vdW-DF3-opt2 gives Zn7Pt (No. 225) a formation enthalpy of -0.15 eV per atom.